Computed values

r2SCAN predicts that Rb$_2$CuNiCl$_6$ (P$\bar{3}$m1) (-1% (0001) biaxial strain) has a highest spin magnetic moment among all atomic sites of 1.576 μB, an energy relative to the unstrained structure of 0.895 meV/atom and an average of the two in-plane principal stresses (tension taken as positive) of -0.519 GPa.
GW (G0W0 from r2SCAN) gives TiN$_2$O$_6$F$_2$ (P$\bar{3}$m1) a calculated direct gap E$_g$,dir of 3.108 eV.
r2SCAN+D3(BJ) predicts that C$_7$H$_7$ClO$_4$ (P$\bar{1}$) (at 0.5 GPa) has a calculated band-gap energy of 2.83 eV.
PET-OMat-S (machine-learned potential) gives Hf8V (I4/mmm) (remark: without LO-TO splitting) an ω$_{max}$(Γ) of 165 cm^-1.
BLYP gives Sc$_3$HfZn$_4$ (P4/mmm) an atomic volume of 19.3 A^3/atom.
rev-vdW-DF2 predicts that LaZnGeI (R$\bar{3}$m) (+2.4% (0001) biaxial strain) has a calculated band-gap energy of 0.36 eV.
PET-OMat-S (machine-learned potential) gives Ba4Zn6TlCdSn8 (I-42m) a heat of formation of -0.39 eV atom⁻¹.
WC predicts that CuCr5Se8 (F-43m) (-1.2% biaxial strain in the (001) plane) has a magnetic moment per atom of 1.07 μ_B/atom.
OFR2 predicts that CoIr$_3$Ge$_2$ (P3m1) has an electronic DOS in a window of about ±0.4 eV centered on the Fermi energy of 0.532 states/eV per atom, a spin polarisation in the vicinity of the Fermi level of -10.56 % and a highest spin magnetic moment among all atomic sites of 1.317 μB.
HSE06 gives HgCdSeTe (Pmn2$_1$) (lattice fixed to that of HgZnSeTe) a calculated direct gap E$_g$,dir of 0.721 eV.
r2SCAN+SOC gives Zr$_2$SiC (P6$_3$/mmc) an atomic volume of 16.2 A^3/atom.
PET-OMat-S (machine-learned potential) gives SrCaIr$_3$Rh (R3m) an atomic volume of 18.8 A^3/atom.